Computed values

- SnC [P63mc], -0.8% uniaxial strain along [11-20]: r2SCAN meta-GGA directional harmonic mean hole mass ⟨1/mh*⟩⁻¹ 0.238 m₀, energy relative to the unstrained structure 0.833 meV per atom, axial stress under uniaxial loading (tensile positive) -1.963 GPa
- SrCaZr2O6 [#121]: r2SCAN+rVV10 directional harmonic mean hole mass ⟨1/mh*⟩⁻¹ 1.061 m₀